Simulation summary

Q: What does HSE06 hybrid DFT give for PdPt [P6̄m2]?
A: The DOS within ~0.2 eV of E_F is 1.254 states/eV per atom and the mean carrier speed at the Fermi energy is 3.903 10⁵ m/s.

Q: What does DFT-LDA give for Cu₂RuNb [P4/mmm]?
A: The DOS within ~0.2 eV of E_F is 0.713 states/eV per atom and the mean carrier speed at the Fermi energy is 3.447 10⁵ m/s.

Q: What does r2SCAN meta-GGA give for ordered CoGa₀.₅Al₀.₅ [Fm3̄m]?
A: The DOS within ~0.2 eV of E_F is 0.496 states/eV per atom, the mean carrier speed at the Fermi energy is 2.840 10⁵ m/s, the direction-averaged Drude plasma frequency is 3.970 eV and the ρ_0λ averaged over transport directions is 17.52 10⁻¹⁶ Ω m².

Q: What does WC give for InCaSr₂N [P4/mmm]?
A: The DOS within ~0.2 eV of E_F is 0.951 states/eV per atom.

Task: estimate the r2SCAN meta-GGA result for Fe5Sn [P-3m1].
Answer: DOS within ~0.2 eV of E_F 0.521 states/eV per atom, spin polarization ratio near the Fermi energy -35.16 % and maximum local spin moment 2.871 Bohr magnetons

Task: estimate the r2SCAN+rVV10 result for Pt₃TeS₂Se₃ [P3m1].
Answer: DOS within ~0.2 eV of E_F 0.150 states/eV per atom

Q: What does WC give for Ga₃Y [Pm3̄m] (same cell size and shape as YAl₃)?
A: The DOS within ~0.2 eV of E_F is 0.409 states/eV per atom and the mean carrier speed at the Fermi energy is 7.596 10⁵ m/s.

Task: estimate the DFT (PBEsol) result for ZrFe5 [F-43m] (at 5 GPa).
Answer: DOS within ~0.2 eV of E_F 0.945 states/eV per atom, spin polarization ratio near the Fermi energy -25.63 % and maximum local spin moment 2.817 Bohr magnetons

Task: estimate the OFR2 result for Sn₂TiSe₆ [C2/m] (same cell size and shape as ZrSn₂Se₆).
Answer: DOS within ~0.2 eV of E_F 0.168 states/eV per atom

Task: estimate the DFT-LDA result for AlZnY₂ [Imm2].
Answer: DOS within ~0.2 eV of E_F 0.872 states/eV per atom and mean carrier speed at the Fermi energy 2.758 10⁵ m/s

Q: What does rev-vdW-DF2 give for NbTi₂Si₂ [P4/mbm]?
A: The DOS within ~0.2 eV of E_F is 0.483 states/eV per atom.

Task: estimate the DFT-LDA result for Sc2ZrGaC [P4/mmm].
Answer: DOS within ~0.2 eV of E_F 0.387 states/eV per atom

Q: What does HSE06 hybrid DFT give for WAu5 [Cmmm]?
A: The DOS within ~0.2 eV of E_F is 0.433 states/eV per atom.

Task: estimate the r2SCAN-L result for La₂Si₃ [Imm2].
Answer: DOS within ~0.2 eV of E_F 0.368 states/eV per atom

Q: What does DFT (PBEsol) give for NiPt₂Fe [P4/mmm]?
A: The DOS within ~0.2 eV of E_F is 0.889 states/eV per atom, the mean carrier speed at the Fermi energy is 3.120 10⁵ m/s, the spin polarization ratio near the Fermi energy is -55.74 % and the maximum local spin moment is 3.145 Bohr magnetons.

Task: estimate the optB88-vdW result for Ti3Cu4Ge2 [P-62m].
Answer: DOS within ~0.2 eV of E_F 0.535 states/eV per atom

Q: What does r2SCAN meta-GGA give for CoNiCuSn2 [P3m1] (+2% biaxial strain in the (11-20) plane)?
A: The DOS within ~0.2 eV of E_F is 0.563 states/eV per atom, the energy difference ΔE with respect to the unstrained lattice is 8.376 meV atom⁻¹ and the direction-averaged in-plane stress σ_ip (positive for tension) is 4.105 GPa.

Task: estimate the DFT (PBEsol) result for TaHf₃CN₃ [Immm].
Answer: DOS within ~0.2 eV of E_F 0.282 states/eV per atom, G_VRH 183.1 GPa, Young's modulus (Voigt–Reuss–Hill average) 454.8 GPa, Poisson's ratio (Voigt–Reuss–Hill average) 0.242, longitudinal wave speed c_L in a polycrystal 6.170 km/s and transverse sound velocity v_t of the polycrystalline aggregate 3.600 km/s

Q: What does r2SCAN+SOC give for AlPt₅Si [P4/mmm]?
A: The DOS within ~0.2 eV of E_F is 0.431 states/eV per atom.

Task: estimate the DFT (PBEsol) result for Pt₂LaSrP₂ [P3̄m1].
Answer: DOS within ~0.2 eV of E_F 0.225 states/eV per atom, G_VRH 44.73 GPa, Young's modulus (Voigt–Reuss–Hill average) 117.6 GPa, elastic stiffness c11 205.0 GPa, elastic stiffness c12 116.4 GPa and elastic stiffness c13 55.68 GPa

Task: estimate the OFR2 result for PdPtSi₄ [P4/mmm].
Answer: DOS within ~0.2 eV of E_F 0.316 states/eV per atom

Q: What does DFT (PBEsol) give for Sb₂B₃P₄As [R3m]?
A: The DOS within ~0.2 eV of E_F is 0.260 states/eV per atom.

Q: What does LAK give for Hg4S3Se [I4/mmm]?
A: The DOS within ~0.2 eV of E_F is 0.455 states/eV per atom.

Task: estimate the HISS result for ScTiCu₄SiAl [P4/mmm].
Answer: DOS within ~0.2 eV of E_F 0.261 states/eV per atom